{"compound": "fluorinated m-HfO2(-111) slab with 18.3 F atoms per nm² of surface", "system": "surface Hf atom (bonded to 3 O and 4 F, and to S of the adsorbate; 2.1 Å below the adsorbate-free surface's top heavy atom) beside intact adsorbed MeSH, coverage 0.76 × 10¹⁴ cm⁻²", "method": "r2SCAN ΔSCF on r2SCAN+rVV10 geometries", "remark": "its lab check passed, but had no case like this; the surface is metastable, as it has a lower form; a bond of the surface opens; less sure for a transition metal in a compound", "Hf 4f7/2 relative binding energy (substrate line set to zero) [eV]": 0.87, "Hf 4f7/2 CLS in the initial-state approximation, relative to the substrate peak [eV]": 0.77, "final-state (screening) contribution to the Hf 4f7/2 binding energy shift from the substrate line [eV]": 0.10}